Simulation summary

When cubic TiLaO3 (Pm-3m, #221) is calculated with DFT (r2SCAN), the DOS near EF (about ±0.2 eV) is 0.414 states/eV per atom.